According to ωB97X-D3(BJ), the gas-phase ligand exchange Cu(hfac)(cod) + AlH3 → CuH(cod) + AlH2(hfac) (cod: 1,5-cyclooctadiene, hfac: hexafluoroacetylacetonate) has a Cu–O bond distance (reacting bond, first reactant) of 1.99 Å, a Mayer bond order of the reacting Cu-O bond in the first reactant of 0.80, a Cu partial charge in the first reactant (Hirshfeld scheme) of 0.42 e, a bond distance d(Al–H) (reactant 2, reacting bond) of 1.59 Å, a Mayer bond order (MBO) of the reactive Al–H bond in the second reactant of 0.95 and a q_Hirshfeld(Al) in reactant 2 of 0.49 e.